Simulation summary

crystal  system  method  remark  specific surface energy (mean of both faces, relative to the crystal and free HF at 0 K) [J/m^2]  relative energy (references: bulk monoclinic P21/c and free HF, 0 K) [meV per cation]  energy of the parent bulk crystal relative to the bulk monoclinic (P21/c) phase [meV per cation]  binding energy per adsorbed HF relative to the pristine film (negative for favorable binding) [eV]
a free-standing (010) film of 6 cation layers cut from polar orthorhombic (Pca21) Hf0.5Zr0.5O2  polar axis c, Hf and Zr in alternate planes, with 1 HF taken up on each face per 27 Å² cell  r²SCAN on r²SCAN+rVV10 geometries  not checked against measurements  0.52  197.6  54.6  -2.394